Crystal & Case & Method & Shortest distance from the molecule's Hf to an inhibitor's F [Å] & Height of the precursor's Hf above the undisturbed layer's top heavy atom [Å] & Net Bader charge of the adsorbed molecule [e] \\
\hline
clean Cu(111) surface & HfCl4 adsorbed on a full inhibitor layer of hexafluoroacetylacetone (enol) (bound by Hhfac → C5HO2F6* + ½ H2; 2.7 per nm²), surface cell area 1.48 nm² & r²SCAN+rVV10 & 3.23 & 1.9 & 0.03 \\